intergranular diffusion of As along the Σ5 (310)[001] symmetrical tilt boundary in fcc Cu was studied in r²SCAN (remark: this method missed its lab check), where its segregation energy referenced to the solute's lowest-energy site in bulk Cu (negative values favor segregation) equals -0.65 eV.